Computed values

| compound | space group | system | functional | remark | result |
|---|---|---|---|---|---|
| 4H-SiC | - | Cl(C)–N(C) center, 4H host, defect of charge 0 at the C site having 4 Si atoms between 1.88 and 1.90 Å away | DFT (r2SCAN) | such values missed their lab check; the frozen core may make Si's shifts 10 to 20% too large | Si 2p E_B(defective) − E_B(pristine) in the initial-state picture for an atom 1.8 Å from the defect centre 0.05 eV; initial-state Si 2p core-level binding energy shift relative to the defect-free crystal for an atom 2.5 Å from the defect center (4th highest value among 4 inequivalent site types at that distance) 0.38 eV; initial-state Si 2p core-level binding energy shift relative to pristine bulk for an atom 2.5 Å from the defect center (3rd highest value among 4 inequivalent site types at that distance) 0.44 eV; silicon 2p initial-state chemical shift in binding energy, referenced to the perfect lattice, for the atom with the 2nd highest value among 4 distinct kinds lying 2.5 Å from the centre of the defect 0.94 eV; initial-state ΔE_B(Si 2p), defective minus perfect crystal, for a single atom 2.5 Å from the defect centre (highest signed value of 4 site types there) 1.01 eV; Si 2p E_B(defective) − E_B(pristine) in the initial-state picture for an atom 3.7 Å from the defect centre -0.20 eV |
| diamond cubic Si | Fd-3m | As(Si)–B(Si) center, net charge 0 e | DFT (r2SCAN) | such values missed their lab check; one k-point can split like atoms by about 0.3 eV; the frozen core may make Si's shifts 10 to 20% too large | initial-state Si 2p core-level binding-energy shift relative to the perfect crystal, averaged over 3 atoms 2.6 Å from the defect center -0.04 eV; initial-state Si 2p core-level binding-energy shift relative to the perfect crystal, averaged over 3 atoms 3.0 Å from the defect center 0.50 eV; initial-state Si 2p core-level binding-energy shift relative to the perfect crystal, averaged over 5 atoms 3.9 Å from the defect center -0.05 eV; initial-state Si 2p core-level binding-energy shift relative to the perfect crystal, averaged over 3 atoms 4.7 Å from the defect center -0.07 eV; initial-state Si 2p core-level binding-energy shift relative to the perfect crystal, averaged over 3 atoms 5.0 Å from the defect center 0.11 eV; initial-state Si 2p core-level binding-energy shift relative to the perfect crystal, averaged over 2 atoms 5.4 Å from the defect center -0.09 eV |
| α-quartz SiO2 | - | point defect C(i), net charge +2 e | DFT (r2SCAN) | such values missed their lab check; metastable, as the same atoms form a lower defect; the frozen core may make Si's shifts 10 to 20% too large | Si 2p E_B(defective) − E_B(pristine) in the initial-state picture for an atom 0.9 Å from the defect centre 3.11 eV; Si 2p binding energy shift from the defect-free crystal in the initial-state approximation, for one atom 3.1 Å from the defect centre (lower value of 2 site types at this distance) 2.25 eV; initial-state Si 2p core-level binding energy shift relative to the pristine crystal for an atom 3.1 Å from the defect center (higher value of 2 inequivalent site types at that distance) 2.62 eV; Si 2p E_B(defective) − E_B(pristine) in the initial-state picture for an atom 3.3 Å from the defect centre 1.65 eV; Si 2p E_B(defective) − E_B(pristine) in the initial-state picture for an atom 3.5 Å from the defect centre 2.11 eV; Si 2p E_B(defective) − E_B(pristine) in the initial-state picture for an atom 3.9 Å from the defect centre 2.33 eV |
| beta-Si3N4 | - | Si(N)–O(i) center, -3 charge state, on the nitrogen site with 3 silicon neighbors between 1.73 and 1.74 Å | DFT (r2SCAN) | such values missed their lab check; the frozen core may make Si's shifts 10 to 20% too large | Si 2p E_B(defective) − E_B(pristine) in the initial-state picture for an atom 3.8 Å from the defect centre -1.35 eV |
| sinoite (Si2N2O) | - | point defect Al(Si), net charge -1 e | DFT (r2SCAN) | such values missed their lab check; the frozen core may make Si's shifts 10 to 20% too large | initial-state Si 2p core-level binding-energy shift relative to the perfect crystal, averaged over 5 atoms 3.0 Å from the defect center -0.90 eV; Si 2p binding energy shift from the defect-free crystal in the initial-state approximation, for one atom 3.1 Å from the defect centre (lower value of 2 site types at this distance) -1.01 eV; initial-state Si 2p core-level binding energy shift relative to the pristine crystal for an atom 3.1 Å from the defect center (higher value of 2 inequivalent site types at that distance) -0.88 eV |
| zinc-blende SiGe | F-43m | N on Si's site, an ordered alloy, charge +1 | DFT (r2SCAN) | such values missed their lab check; one k-point can split like atoms by about 0.3 eV; the frozen core may make Si's shifts 10 to 20% too large | initial-state Si 2p core-level binding-energy shift relative to the perfect crystal, averaged over 12 atoms 3.8 Å from the defect center 0.29 eV |
| HfSiO4 | I4_1/amd | point defect F(O), net charge +1 e | DFT (r2SCAN) | such values missed their lab check; the frozen core may make Si's shifts 10 to 20% too large | Si 2p E_B(defective) − E_B(pristine) in the initial-state picture for an atom 1.7 Å from the defect centre 1.18 eV; Si 2p E_B(defective) − E_B(pristine) in the initial-state picture for an atom 3.2 Å from the defect centre 0.30 eV |